Computed values

According to Boltzmann equation in r2SCAN+rVV10, ZnBeTe₂ [#115] (temperature: 300) has a direction-averaged lattice thermal conductivity κL at 300 K from dispersion-corrected r2SCAN of 21.4 W/m-K, a lowest directional κL at 300 K (r2SCAN, phonon BTE) of 18.86 W/m-K, a r2SCAN Boltzmann-transport lattice thermal conductivity anisotropy (highest/lowest direction) at 300 K of 1.20, a mean ratio of phonon line width to phonon frequency at 300 K (DFT-BTE, r2SCAN) of 0.50 % and an off-diagonal fraction κOD/κL at 300 K (BTE, r2SCAN) of 0.19 %.
At the r2SCAN level, Th3P4-type titanium(IV) nitride [#220] shows a shear modulus G of 51 GPa and a Young's modulus of elasticity of 139 GPa.
According to r2SCAN+rVV10, MgBe3Te4 [C2] has a volume of 24.9 Å³ per atom.
At the r2SCAN, from the optical spectrum level, PdAl₃O₆H₂ [#164] shows a plasma frequency of the conduction electrons of 2.53 eV.
According to r2SCAN+rVV10, MgCdZnAs₂ [#142] has a volume of 22.8 Å³ per atom.
According to Boltzmann equation in PET-MAD, on a structure that the potential relaxed and DFT didn't, Be₃SeS₂ [#119] (temperature: 300) has a relative coherence contribution to the lattice thermal conductivity at 300 K (BTE, machine-learned potential) of 0.15 %, a τ_4ph⁻¹/τ_tot⁻¹ for heat-carrying phonons at T = 300 K (machine-learned potential, Boltzmann equation) of 4.9 %, a phonon mean free path at which the normalized cumulative κL reaches 0.5 (BTE with an MLFF, T = 300 K) of 207.8 nm, a phonon thermal conductivity along a at 300 K from the BTE with MLIP force constants of 90.83 W/m-K, a lattice thermal conductivity κb at 300 K from BTE calculations with an ML potential of 90.83 W/m-K and a c-axis lattice thermal conductivity at 300 K from the Boltzmann transport equation with a machine-learned potential of 55.21 W/m-K.
According to r2SCAN, TaRe [#221] has a computed band-gap energy of 0.00 eV.
At the r2SCAN+U+rVV10 level, Cu(BF₄)F [#62] shows a min. optical phonon freq. of -50 1/cm.
According to HSE06, CaSn2N2 [R-3m] has a computed band-gap energy of 2.07 eV.
At the G0W0 with the Bethe-Salpeter equation (from r2SCAN) level, Tl2ZrTa2WO11 [P-1] shows a G0W0-BSE energy of the first direct exciton of 2.97 eV and a computed binding energy of the exciton associated with the optical gap of 0.27 eV.
At the r2SCAN+rVV10 level, Te₄Se [#152] shows a theoretical density of 5.99 g cm⁻³, a formation energy ΔEcp relative to the most competing phases of 3 meV per atom and a cohesive energy of 2.55 eV/atom.
At the r2SCAN, for the best-conducting or the mean polarisation level, Lu₇SbSe₇ [#216] (remark: above a zero of ε1 at 1.80 eV that is too damped to count) shows a lowest plasmon energy ħω_p (highest-conductivity or averaged polarization) of 17.67 eV.
According to PBEsol, a (100) slab of Ca₃GeCl₃ [#221] has a surface formation energy of 0.35 J/m2.
According to r2SCAN+U, Mg₂FeGaAl₂O₈ [#44] has an incompressibility of 199 GPa.
According to r2SCAN+rVV10, CdZnTe₂ [#122] has a theoretical density of 5.77 g cm⁻³, a formation energy ΔEcp relative to the most competing phases of 4 meV per atom and a cohesive energy of 2.53 eV/atom.
At the r2SCAN level, Sc₈CO₇ [#225] shows a volume of 11.2 Å³ per atom.